Compound & Space group & Case & Method & Electron affinity [eV] \\
\hline
(110) Sr3CoRuO6 surface & C2/c & O-terminated, with Co beneath, from the bulk band edges & r2SCAN+U & 2.49 \\
(10-17) ordered Sr0.5Ca0.5Se surface & R-3m & terminated by a half-occupied layer of Ca, with Se beneath, from the bulk band edges & r2SCAN+rVV10 & 2.16 \\